When the magnesium beryllium sulfide MgBe₂S₄ in Pnnm, #58 is calculated with r²SCAN, the ρ is 2.45 g cm⁻³, the E_hull (compound itself excluded from the hull) is 48 meV per atom and the atomization energy per atom is 4.15 eV atom⁻¹.
We ran r²SCAN on Hf₃Ta₂Ge₃C in I4̄2m, #121 and found that its volume is 16.9 Å^3/atom.
When Re₃BC in Cmcm, #63 is calculated with r²SCAN, the ρ is 17.36 g cm⁻³, the atomization energy per atom is 7.16 eV atom⁻¹ and the density of states at the Fermi level is 0.52 per eV per atom.
When the bismuth chromium oxide BiCrO₃ in Pnma, #62 is calculated with r²SCAN+U, the magnetic moment is 0.00 μ_B/atom. Experimentally, BiCrO3 (C2/c) has a saturation moment per atom of 0.01 μB (in a saturating field, approximate weak net moment of antiferromagnet, below 120 K).
We ran r²SCAN on the cesium chromium chloride Cs₃Cr₂Cl₉ in R3m, #160 and found that its calculated smallest direct band-gap energy E_g,dir is 2.61 eV.
When the titanium oxide TiO₂ in Pbcn, #60 is calculated with r²SCAN, the magnetic moment is 0.00 μ_B/atom.
When the silver lead yttrium selenide AgPb₂YSe₄ in Cmmm, #65 is calculated with r²SCAN+rVV10, the volume is 26.6 Å^3/atom.
When U3Pd3Ga8 in C2/m is calculated with r²SCAN, the volume is 18.5 Å^3/atom.